FeC<sub>6</sub>O<sub>4</sub>Cl<sub>2</sub>·3H<sub>2</sub>O (space group C2/c) / r²SCAN+U+rVV10 / other spins edge below the valence band top: 0.61 eV / other spins edge above the conduction band bottom: 0.06 eV
Na2BrF8 (space group C2/m) / DFT (r2SCAN) / other spins edge below the valence band top: 0.00 eV / other spins edge above the conduction band bottom: 1.64 eV